Calculated properties

[r2SCAN meta-GGA] SrNb₄O₁₁ (space group P6₃22, No. 182): EFG Vzz (Sr) = -1.76 ×10²¹ V/m², asymmetry parameter η of the Sr EFG tensor = 0.00, magnitude of CQ(Sr) = 13.0 MHz, highest nuclear quadrupole resonance frequency of strontium = 2.16 MHz